compound; space group; case; method; remark; result
Al4AgMg; C2/m; (001) plane strained biaxially by +2.4%, remaining dimensions unchanged; EAM (force field); without LO-TO splitting; ω_max(Γ) 300 1/cm
Ti2WSi6; C222; in the unit cell of WMo2Si6; DFT (PBEsol); -; density of electronic states g(E) within roughly 0.2 eV on either side of the Fermi level 0.293 states/eV per atom
ordered Na0.8K0.2I; Immm; -; hybrid DFT (HSE06); -; ΔEf -1.51 eV atom⁻¹
AlInBaTe4; P4/nbm; -; r2SCAN+D4; -; me* 0.25 mₑ
BiKSeTe; R3m; -; PET-MAD-S 1.6 (machine-learned potential); -; ΔEf -0.83 eV atom⁻¹
GaHg2AgSe4; I-42m; -; revM11; -; calculated lowest direct bandgap 4.570 eV
AsCu3; Pm-3m; under 3 GPa pressure; PET-OMAD-S (machine-learned potential); without LO-TO splitting; ω_max(Γ) 202 1/cm
MoTiAl2; P4/mmm; -; MS2; -; "density of electronic states g(E) within roughly 0.2 eV on either side of the Fermi level 0.582 states/eV per atom; average Fermi velocity 4.054 10⁵ m/s"
Ba2CoIn; R3m; -; BEEF-vdW; -; atomic volume 40.4 A^3/atom
CsNaAg2Se2; P-3m1; -; DFT (LDA); doubtful: the gap is so narrow that the bands may be crossed or inverted; calculated lowest direct bandgap 0.087 eV
Be6TeO5; P31m; -; DFT (LDA); doubtful; harmonic mean of the directional hole effective masses 2.344 mₑ
RbKMg2As2; P4mm; -; PET-OMat-S (machine-learned potential); -; lowest optical phonon frequency at Γ (imaginary shown as negative) 73.57 1/cm